First-principles data

[rVV10] 1T-PtS2 (P-3m1), V substituting for Pt, 16.7% V: maximum spin magnetic moment on a single atom = 1.272 μB